{"compound": "a-InGaZnO4 (low density, 4.75 g/cc)", "system": "O atom (bonded to 1 In, 1 Ga and 1 Zn; 2.46 Å from the defect) at an O vacancy holding two H (charge +2; as one H on metal and a hydroxyl; the missing O was bonded to 2 In, 1 Ga and 1 Zn; nearest metals Ga at 1.9 Å, In at 2.2 Å, In at 2.6 Å, Zn at 2.6 Å and Zn at 3.5 Å)", "method": "r2SCAN meta-GGA", "remark": "such values missed their lab check; a learned potential made the glass", "C_Q(¹⁷O) [MHz]": 5.68, "asymmetry parameter η of the electric field gradient tensor": 0.22}
{"compound": "amorphous InGaZnO_x (In/Ga/Zn molar ratio 10/1/1)", "system": "O atom (bonded to 2 In and 1 Ga; 3.18 Å from the defect) at an O vacancy (charge 0; the missing O was bonded to 3 In; nearest metals In at 1.4 Å, In at 2.1 Å, In at 2.2 Å, In at 3.2 Å and In at 3.6 Å)", "method": "HSE06 on r²SCAN geometries", "remark": "such values missed their lab check; a learned potential made the glass", "C_Q(¹⁷O) [MHz]": 4.61}
{"compound": "amorphous InGaZnO_x (In/Ga/Zn molar ratio 1/3/2)", "system": "O atom (bonded to 1 In and 3 Zn; 3.07 Å from the defect) at an O vacancy holding one H (charge -1; as H on metal; the missing O was bonded to 2 Ga and 1 Zn; nearest metals Zn at 1.9 Å, Ga at 2.0 Å, Ga at 2.7 Å, Ga at 3.2 Å and In at 3.4 Å)", "method": "LAK on r²SCAN geometries", "remark": "such values missed their lab check; a learned potential made the glass; metals trap two of the electrons, and in HSE06 such forms are almost never as stable as charge +1", "C_Q(¹⁷O) [MHz]": 1.85}
{"compound": "amorphous InGaZnO_x (In/Ga/Zn molar ratio 1/1/4)", "system": "O atom (bonded to 3 Zn; 3.20 Å from the defect) at an O vacancy holding one H (charge +1; as H on metal; the missing O was bonded to 1 In and 3 Zn; nearest metals Zn at 1.7 Å, Zn at 1.9 Å, In at 2.2 Å, Zn at 2.5 Å and Ga at 3.6 Å)", "method": "HSE06 on r²SCAN geometries", "remark": "such values missed their lab check; a learned potential made the glass", "C_Q(¹⁷O) [MHz]": 4.48}
{"compound": "amorphous InGaZnO_x (In/Ga/Zn molar ratio 5/1/6)", "system": "O atom (bonded to 2 In and 2 Zn; 3.56 Å from the defect) at an O vacancy holding one H (charge +1; as H on metal; the missing O was bonded to 2 In and 2 Zn; nearest metals Zn at 2.0 Å, In at 2.3 Å, Zn at 2.4 Å, In at 2.5 Å and Zn at 2.9 Å)", "method": "LAK on r²SCAN geometries", "remark": "such values missed their lab check; a learned potential made the glass", "C_Q(¹⁷O) [MHz]": 3.45}
{"compound": "amorphous In-Zn mixed oxide with a molar In-to-Zn ratio of 1:3", "system": "O atom (bonded to 1 In and 3 Zn; to 2 In and 2 Zn without the defect; 3.09 Å from the defect) at interstitial H (charge -1; as a hydroxyl; nearest metals Zn at 2.3 Å, Zn at 2.3 Å, Zn at 2.4 Å, Zn at 2.5 Å and Zn at 2.7 Å)", "method": "r2SCAN meta-GGA", "remark": "such values missed their lab check; a learned potential made the glass; it may ionize in a larger cell; metals trap two of the electrons, and in HSE06 such forms are almost never as stable as charge +1; includes a lasting rearrangement of the glass; the sign means little, as η is near 1", "C_Q(¹⁷O) [MHz]": 2.78, "asymmetry parameter η of the electric field gradient tensor": 0.97}
{"compound": "amorphous In-Ga-Zn oxide (In:Ga:Zn = 4:1:1)", "system": "O atom (bonded to 2 In, 1 Ga and 1 Zn; 3.24 Å from the defect) at an O vacancy (charge +2; the missing O was bonded to 3 In and 1 Ga; nearest metals Ga at 2.1 Å, In at 2.5 Å, In at 2.5 Å, In at 2.6 Å and Zn at 2.8 Å)", "method": "LAK on r²SCAN geometries", "remark": "such values missed their lab check; a learned potential made the glass; the sign means little, as η is near 1", "C_Q(¹⁷O) [MHz]": -2.30}
{"compound": "am-In2O3", "system": "O atom (bonded to 5 In; to 4 In without the defect; 3.71 Å from the defect) at an O vacancy holding one H (charge +1; as H on metal; the missing O was bonded to 4 In; nearest metals In at 2.0 Å, In at 2.5 Å, In at 2.6 Å, In at 3.0 Å and In at 3.7 Å)", "method": "LAK on r²SCAN geometries", "remark": "such values missed their lab check; a learned potential made the glass; the sign means little, as η is near 1", "C_Q(¹⁷O) [MHz]": 1.77}